DFT results

We ran optB88-vdW//rev-vdW-DF2 on Rh(C2H4)2(2,4-pentanedionate) adsorbed on Rh(111) with a precoverage of 10.2 O per nm² (1.57 nm² cell, acac: acetylacetonate) (remark: the same calculation in rev-vdW-DF2 missed its lab check on clean surfaces; includes a transfer of charge that depends on the cell, and is probably overstated) and found that its energy of adsorption (negative = exothermic) is -1.84 eV.
We ran r2SCAN with half a core hole on an O atom (neighbours Ga at 1.77 Å (which has 4 O), Ga at 1.79 Å (4 O)) in amorphous Ga-Zn oxide (Ga:Zn = 5:1) (defect-free, quenched sample 2, 1 eV broadening, energy scale calibrated to ZnO's measured peak) (remark: not checked against measurements; a learned potential made the glass) and found that its O K-edge σ_abs at peak 1 of 3 is 0.94 Mb, its O K-edge absorption cross section at the 2nd of 3 peaks is 1.03 Mb and its O K-edge XANES intensity at the top of peak 3 of 3 (as a cross section) is 0.61 Mb.
When a Ti atom occupying a Si lattice site neighboring a C-on-Si antisite defect (Ti(Si)–C(Si)) in 4H-SiC (P63mc) (4H polytype, charge -1, spin 1/2, on the quasi-cubic site of Si and the quasi-cubic site of Si, about C1 symmetry, nucleus: C with 4 C at 1.60 to 1.68 Å, part of the defect, 3.1 Å from the atom with the most spin) is calculated with HSE06 hybrid DFT, the A_iso(¹³C) is 57.1 MHz, the b(¹³C) (where A∥ = a + 2b) is 1.97 MHz, the Voronoi spin population of the atom is 0.022 electrons, the integrated s spin density inside the atomic PAW sphere is 0.008 electrons and the integrated p spin density inside the atomic PAW sphere is 0.011 electrons.
When tetragonal SiO2 (P41212) (α-cristobalite structure, tension along [100] under uniaxial stress) is calculated with r2SCAN meta-GGA, the transverse strain perpendicular to the loading direction and to [010] at 32.5% tensile strain is -17.3 %, the transverse strain perpendicular to the loading direction and to [010] at 35% tensile strain is -19.1 %, the transverse strain perpendicular to the loading direction and to [010] at 36.7% tensile strain is -20.1 %, the transverse strain perpendicular to the loading direction and to [010] at 37.1% tensile strain is -20.3 %, the transverse strain perpendicular to the loading direction and to [010] at 37.5% tensile strain is -20.5 % and the transverse strain perpendicular to the loading direction and to [010] at 38.1% tensile strain is -20.5 %.
We ran harmonic transition-state theory on rev-vdW-DF2 on Cl loss from WCl6* to give WCl5* and Cl* on the Si-terminated (112) facet of tetragonal-phase WSi2 already covered by 6.4 Cl adatoms per nm² (1.24 nm² of surface per periodic cell) (remark: this method missed its lab check on clean surfaces' barriers; the layer has a lower arrangement that the search missed; the barrier may be too high, as the path starts above the reactants' lowest state; the surface itself rearranges; the layer rearranges into a higher form than its reference, and a lower one may exist; may include a further rebuilding of the surface; any barrier to entering the layer is left out; may be too fast, as any rise to the separated fragments isn't counted) and found that its log10 of the reactive sticking probability at 300 °C, assuming no blocking by the layer is -1.5.
When a substitutional Si dopant neighboring a substitutional N dopant (Si(Ge)–N(Ge)) in Ge (at the measured lattice, charge 0, spin 1/2, about Cs symmetry, nucleus: N with 1 Si at 1.80 Å and 2 Ge at 1.99 to 2.00 Å, part of the defect, 3.02 Å from the atom with the most spin) is calculated with r2SCAN on HSE06 geometries, the quadrupolar coupling constant CQ for nitrogen-14 is -3.56 MHz and the Voronoi spin population of the atom is 0.095 electrons.
When the gas-phase dissociative electron attachment e⁻ + Ga(NH2)(NHtBu)2 → Ga(NHtBu)2 + NH2⁻ is calculated with ωB97M-V//ωB97X-D3(BJ) (remark: not checked against measurements), the thermochemical threshold Eth(0 K) is 3.12 eV.
We ran HSE06 hybrid DFT on an In-on-P antisite defect (In(P)) in InP (charge +3, spin 1/2, about Cs symmetry, nucleus: P with 4 In at 2.56 to 2.60 Å, 3.31 Å from the atom with the most spin, mean of 2 alike) (remark: this charge is never the stable one) and found that its Voronoi spin population of the atom is 0.079 electrons, its integrated s spin density inside the atomic PAW sphere is 0.006 electrons, its integrated p spin density inside the atomic PAW sphere is 0.040 electrons and its d-projected spin magnetization within the atom's PAW sphere is 0.001 electrons.
We ran optB88-vdW//rev-vdW-DF2 on the reaction 3 TiSi(s) + SiH3CH3(g) → 2 TiSi2(s) + TiC(s) + 3 H2(g) (remark: not checked against measurements) and found that its ZPE-uncorrected reaction energy (electronic energies only) is 0.23 eV, its ΔG_rxn (200 °C, each gas at 1 bar) is -1.08 eV, its ΔG_rxn (300 °C, each gas at 1 bar) is -1.27 eV and its ΔG_rxn (400 °C, each gas at 1 bar) is -1.48 eV.
We ran PBEsol ΔSCF on r2SCAN+rVV10 geometries on a Mg atom (bonded to 5 C, and to 2 O of the surface) of intact adsorbed MgCp2 on ZrO2(-111) (monoclinic, hydroxylated, bridging OH at 4.5 nm⁻²) (adsorbed at an areal density of 0.75/nm²) (remark: its lab check passed, but had no case like this; partly dissociated, with a bond stretched by over 18%; its calibration, in a metal, may not carry over; a bond of the surface opens) and found that its binding energy Eb of the magnesium 2p3/2 level with respect to the vacuum level of the surface without adsorbates (calibrated to one measured line) is 54.65 eV.
When an O atom (bonded to 1 In and 3 Zn at 1.91 to 2.35 Å) in amorphous In-Zn oxide (In:Zn = 1:2) (defect-free, quenched sample 4) is calculated with HSE06 on r2SCAN geometries (remark: such values missed their lab check; a learned potential made the glass), the ¹⁷O quadrupolar coupling constant C_Q is 5.07 MHz.
We ran HSE06 ΔSCF on r2SCAN+rVV10 geometries on a B atom (bonded to 4 H and B; 2.5 Å above the adsorbate-free surface's top heavy atom) of intact adsorbed B2H6 on fluorine-terminated m-HfO2(001) with a bridging F density of 7.6 nm⁻² (adsorbed at an areal density of 0.95/nm²) (remark: not checked against measurements; one of several forms of this termination; the surface is metastable, as it has a lower form; at best metastable, as a reacted form is lower) and found that its B 1s core-electron binding energy shift (ΔCEBE) relative to B bound to 4 H and B in an isolated B2H6 molecule is -0.63 eV.